trigonal CsTlCeF<sub>6</sub> (cesium thallium cerium fluoride) in #149 by r2SCAN shifted to the HSE06 gap => lowest photon energy with direct absorption coefficient α<sub>dir</sub> ≥ 1 μm⁻¹ 3.95 eV, calculated onset–gap separation (E<sub>onset</sub> − E<sub>gap</sub>) 0.24 eV, lowest photon energy with direct absorption coefficient α<sub>dir</sub> ≥ 10 μm⁻¹ 4.33 eV, α<sub>dir</sub>(589 nm) 0.00 per μm, ideal solar cell efficiency for a 0.5 μm thick absorber with direct absorption only 0.1 %